Simulation summary

MgAuZn2 [#139], (100) face, 4.0 Å thick layer
functional: vdW-DF2
remark: doubtful: it includes the strain energy of another functional's geometry
γ_surf: 0.84 J/m2

MoGe2 [#180], (0001) face, 11.2 Å thick layer
functional: DFT-PBEsol
γ_surf: 1.60 J/m2

Hf4ZrS5Se5 [#8]
functional: r2SCAN+rVV10
remark: doubtful
electron effective mass m*: 0.58 m_0

ZrPtAl [P-62c], neutral Zr-on-Pt antisite (next to 6 Al and 3 Zr), 36-atom cell
functional: DFT-r2SCAN
remark: doubtful: the average over energy may be far from the value at the Fermi level itself, and can even change the other way
density of states within about 0.4 eV of the Fermi energy: 0.478 states/eV per atom

B3AlNP3 [#38]
functional: r2SCANh
mean atomic volume: 11.7 Å^3/atom

MgBi2O6 [#136], Ir on the Bi site, substitution level 1/8
functional: vdW-DF2
remark: doubtful: it includes the strain energy of another functional's geometry
energy of substitution: -1.49 eV

ZrSSe [P63mc], neutral Se vacancy, 24-atom cell, from the pure elements
functional: DFT (LDA)
remark: doubtful: it includes the strain energy of another functional's geometry
formation energy E_f: 3.52 eV

V2W [#227], neutral vacant vanadium site, supercell of 24 atoms
functional: MS0
density of states within about 0.4 eV of the Fermi energy: 0.814 states/eV per atom

RuPtZnAl [#216], neutral Al on the Ru site, supercell of 32 atoms
functional: BEEF-vdW
density of states within about 0.4 eV of the Fermi energy: 0.265 states/eV per atom

YPd4P2 [#12], Ag on the Pd site (site 2 of 2), substitution level 1/16
functional: r2SCAN-L
density of states within about 0.4 eV of the Fermi energy: 0.396 states/eV per atom

orthorhombic BaSi2, F on the Si site (site 2 of 3), substitution level 1/16
functional: DFT-HSE06
calculated width of the largest electronic gap close to EF: 0.582 eV
calculated energy gap between occupied and unoccupied states: 0.582 eV
cell spin magnetic moment: 1 μB
max. atomic spin moment ms: 0.177 μB
measured: undoped BaSi2 (Pnma): band gap 1.3 eV

ScPd5Zn4 [P4/mmm]
functional: DFT-PBEsol
mean atomic volume: 14.4 Å^3/atom